DFT results

| Compound | Case | Functional | Remark | Energy of the heaped or upright form less the flat-lying form [eV] |
|---|---|---|---|---|
| Ag_4 on β-Si3N4(10-10) (4.5 NH2 nm⁻² and 4.5 NH nm⁻²) | unreacted with the surface | HSE06+D3(BJ)//r²SCAN+rVV10 | the same calculation in r2SCAN+rVV10 missed its lab check | 0.38 |
| a 2-atom Re cluster on α-cristobalite SiO2(101) with 4.9 F per nm² | unreacted with the surface | r²SCAN+rVV10 | this method missed its lab check; may include a change of the surface itself; rests on an intact structure that is metastable against reacting with the surface | -0.08 |